| Crystal | Case | Theory | Remark | C_Q (e²qQ/h) of ²H [MHz] | Electric-field-gradient (EFG) asymmetry η |
|---|---|---|---|---|---|
| amorphous gallium-zinc oxide (2:1 Ga:Zn) | H atom (neighbours Ga at 1.67 Å (which has 5 O), Zn at 1.75 Å (4 O); nearest O at 2.42 and 2.44 Å) at interstitial H (charge -1; as H on metal; nearest metals Ga at 1.7 Å, Zn at 1.8 Å, Ga at 2.2 Å, Zn at 3.0 Å and Ga at 3.1 Å) | DFT (r2SCAN) | such values missed their lab check, which had only other elements; a learned potential made the glass; usually not the lowest form at this charge | 0.079 | 0.24 |